Fe7Co4Ga (space group P-1) was studied in r2SCAN, where its total magnetic moment per atom equals 2.20 μB per atom.
a (001)-oriented monoclinic Zn$_{2}$Sn$_{2}$As$_{3}$N surface (space group C2) was studied in r2SCAN, where its surface energy equals 0.61 J/m^2.
Within r2SCAN, Li2CN2 (space group I4/mmm) is found to have a volumetric mass density of 1.54 g/cc and an atomisation energy per atom of 4.83 eV per atom. When it is measured, the density is 1.51 g/cm³ (tetragonal).
Within r²SCAN+U, the V$_\text{Mn}^{0}$ defect in orthorhombic BaMnF$_{4}$ (space group Cmc2$_{1}$) is found to have a change in net magnetic moment per vacancy of 3 μB.
The (321) surface of CsCl-type SrTe (space group Pm-3m) was studied in r²SCAN+rVV10, where its IP equals 4.10 eV.
a (001)-oriented orthorhombic TiCu$_{2}$ surface (space group Cmcm) (slab: large) was studied in learned potential, on a structure that it relaxed and DFT didn't, where its H adsorption energy from a machine-learned potential (geometry optimized with that potential, not DFT) equals -0.50 eV.
Within vdW-DF-cx, monoclinic LiTl$_{3}$O$_{2}$ (space group C2/m) is found to have a volumetric mass density of 9.29 g/cc and an energy above the convex hull of competing phases of 99 meV/atom.
Within r2SCAN, a (111)-oriented orthorhombic Fe$_{2}$CoB$_{2}$ surface (space group Cmmm) is found to have an E$_{vac}$ − E$_{F}$ of 5.04 eV.
Within r2SCAN, hexagonal BaYZn$_{3}$GaO$_{7}$ (space group P6$_{3}$mc) is found to have a volumetric mass density of 5.60 g/cc, an energy above the convex hull of competing phases of -15 meV/atom and an atomisation energy per atom of 4.97 eV per atom.
Within r²SCAN+U, ilmenite-type MgGeO3 (space group R-3) is found to have a minimum site-exchange energy of two unlike atoms of 1.94 eV.
Within r2SCAN, the (100) surface of Sc2Zr (space group C2/m) is found to have a surface energy of 1.22 J/m^2.
trigonal NiGa$_{2}$Te$_{4}$ (space group P$\bar{3}$m1) was studied in r²SCAN+rVV10, where its mean atomic volume equals 28.2 Å³/atom.